Calculated properties

Boltzmann equation in r2SCAN run on cadmium uranium oxide (Cd₂UO₅) (C2/c) finished: ratio of coherence conductivity κc to total lattice thermal conductivity κL at 300 K (BTE with the r2SCAN functional) = 28.41 %, ratio of maximum to minimum directional lattice thermal conductivity at 300 K from the Boltzmann transport equation with the r2SCAN functional = 1.53, smallest principal value of the lattice thermal conductivity tensor at 300 K calculated with the r²SCAN functional = 1.12 W m-1 K-1, mean phonon Γ/ω at 300 K (r2SCAN BTE) = 5.39 %, directionally averaged lattice thermal conductivity κL at 300 K from the r2SCAN phonon BTE = 1.41 W m-1 K-1